diamond cubic elemental silicon, Fe interstitial adjacent to substitutional Al, charge 0, spin 3/2, about Cs symmetry, nucleus: Si with 4 Si at 2.32 to 2.35 Å, 4.82 Å from the atom with the most spin
functional: HSE06
remark: the isotropic part lacks core polarization
A$_{iso}$(²⁹Si): -8.17 MHz
axial component b of the ²⁹Si hyperfine tensor (A∥ = a + 2b): -1.19 MHz